Simulation summary

CoRh3Sb4 [Pm] | r²SCAN | ω<sub>p</sub> 3.38 eV | square root of the mean-square Fermi velocity 4.54 ×10⁵ m/s | ρ<sub>0λ</sub> product 22.2 ×10⁻¹⁶ Ω m² | ω<sub>p</sub>,min 2.79 eV | max. plasma freq. 3.68 eV | figure of merit ρλ along the optimal transport axis 18.7 ×10⁻¹⁶ Ω m²
cubic PrPt<sub>4</sub>In [F-43m, No. 216] | r²SCAN | ω<sub>p</sub> 3.44 eV | square root of the mean-square Fermi velocity 3.99 ×10⁵ m/s | ρ<sub>0λ</sub> product 17.5 ×10⁻¹⁶ Ω m²
La2RhIn6Sn2 [P4/mmm] | r²SCAN | ω<sub>p</sub> 4.27 eV | square root of the mean-square Fermi velocity 6.43 ×10⁵ m/s | ρ<sub>0λ</sub> product 18.7 ×10⁻¹⁶ Ω m² | ω<sub>p</sub>,min 3.28 eV | max. plasma freq. 4.69 eV | figure of merit ρλ along the optimal transport axis 15.9 ×10⁻¹⁶ Ω m²
MgPd2Au [Fm-3m] | r²SCAN | ω<sub>p</sub> 5.39 eV | square root of the mean-square Fermi velocity 9.54 ×10⁵ m/s | ρ<sub>0λ</sub> product 16.9 ×10⁻¹⁶ Ω m²
orthorhombic SrYAuSi<sub>3</sub> [Fmmm, No. 69] | r²SCAN | ω<sub>p</sub> 3.22 eV | square root of the mean-square Fermi velocity 4.95 ×10⁵ m/s | ρ<sub>0λ</sub> product 24.2 ×10⁻¹⁶ Ω m² | ω<sub>p</sub>,min 2.89 eV | max. plasma freq. 3.58 eV | figure of merit ρλ along the optimal transport axis 20.5 ×10⁻¹⁶ Ω m²
orthorhombic AsTe<sub>3</sub> [Cmmm, No. 65] | r²SCAN+rVV10 | ω<sub>p</sub> 10.06 eV | square root of the mean-square Fermi velocity 14.9 ×10⁵ m/s | ρ<sub>0λ</sub> product 7.38 ×10⁻¹⁶ Ω m² | ω<sub>p</sub>,min 9.57 eV | max. plasma freq. 10.57 eV | figure of merit ρλ along the optimal transport axis 6.80 ×10⁻¹⁶ Ω m²
CaY4Mg5 [P4/mmm] | r²SCAN | ω<sub>p</sub> 3.09 eV | square root of the mean-square Fermi velocity 3.52 ×10⁵ m/s | ρ<sub>0λ</sub> product 19.9 ×10⁻¹⁶ Ω m² | ω<sub>p</sub>,min 2.96 eV | max. plasma freq. 3.16 eV | figure of merit ρλ along the optimal transport axis 18.8 ×10⁻¹⁶ Ω m²
tetragonal Ni<sub>2</sub>AgGa [P4/mmm, No. 123] | r²SCAN | ω<sub>p</sub> 3.61 eV | square root of the mean-square Fermi velocity 5.23 ×10⁵ m/s | ρ<sub>0λ</sub> product 20.6 ×10⁻¹⁶ Ω m² | ω<sub>p</sub>,min 3.12 eV | max. plasma freq. 4.43 eV | figure of merit ρλ along the optimal transport axis 14.6 ×10⁻¹⁶ Ω m²